When MgSc2Ru (space group P4/mmm) is calculated with LDA, the formation energy per atom is -0.4 eV/atom.